We ran DFT-PBEsol on Cs<sub>3</sub>TaS<sub>2</sub>Se<sub>2</sub> (space group Fmm2) (remark: doubtful) and found that its hole effective mass (harmonic mean over directions) is 2.215 m₀.

We ran DFT-PBEsol on LaInTe<sub>2</sub> (space group R3m) and found that its hole effective mass (harmonic mean over directions) is 0.231 m₀, its Voigt–Reuss–Hill shear modulus is 12.98 GPa, its E<sub>VRH</sub> is 34.09 GPa, its elastic tensor component C<sub>11</sub> is 43.16 GPa and its elastic tensor component C<sub>12</sub> is 19.99 GPa.

We ran BLYP on CaSn<sub>2</sub>Te<sub>3</sub> (space group P-3m1) and found that its hole effective mass (harmonic mean over directions) is 0.157 m₀.

When YIn<sub>2</sub>AlN<sub>4</sub> (space group Cmmm) is calculated with TASK (remark: doubtful), the hole effective mass (harmonic mean over directions) is 0.455 m₀.

We ran hybrid DFT (HSE06) on ordered Ba<sub>0.5</sub>Ca<sub>0.5</sub>Se<sub>0.5</sub>S<sub>0.5</sub> (space group P1) and found that its hole effective mass (harmonic mean over directions) is 0.521 m₀ and its excess enthalpy over a mechanical mixture of R-3m BaCaS<sub>2</sub> and R-3m BaCaSe<sub>2</sub> is 7.313 meV/atom.

When CaMgSi (space group F-43m) is calculated with TASK, the hole effective mass (harmonic mean over directions) is 1.022 m₀.

When Mg2In2IBr3Cl2 (space group Fmmm) is calculated with DFT (r2SCAN), the hole effective mass (harmonic mean over directions) is 0.537 m₀ and the maximum zone-centre phonon frequency ω<sub>max</sub> of the modelled cell is 325.6 cm^-1.

When ordered K<sub>0.25</sub>Rb<sub>0.75</sub>TlS (space group P3m1) is calculated with DFT (r2SCAN), the hole effective mass (harmonic mean over directions) is 1.206 m₀, the maximum zone-centre phonon frequency ω<sub>max</sub> of the modelled cell is 218.9 cm^-1 and the excess enthalpy over a mechanical mixture of P3m1 RbTlS and P3m1 KTlS is 0.533 meV/atom.

When KSnSeS<sub>2</sub> (space group P1) is calculated with DFT (r2SCAN), the hole effective mass (harmonic mean over directions) is 1.688 m₀, the maximum zone-centre phonon frequency ω<sub>max</sub> of the modelled cell is 458.6 cm^-1 and the excess enthalpy over a mechanical mixture of P-1 KSnS<sub>3</sub> and P-1 KSnSe<sub>3</sub> is 10.22 meV/atom.

We ran DFT (r2SCAN) on AlPS<sub>2</sub>Se<sub>2</sub> (space group P1) and found that its hole effective mass (harmonic mean over directions) is 0.956 m₀.

We ran LAK on CdCu2GeSSe3 (space group Cm, monoclinic) and found that its hole effective mass (harmonic mean over directions) is 0.273 m₀.

We ran rVV10 on ordered BiSeBr<sub>0.75</sub>Cl<sub>0.25</sub> (space group Cm) and found that its hole effective mass (harmonic mean over directions) is 0.794 m₀, its Voigt–Reuss–Hill shear modulus is 13.00 GPa, its E<sub>VRH</sub> is 33.45 GPa and its isotropic Poisson ratio (VRH) is 0.286.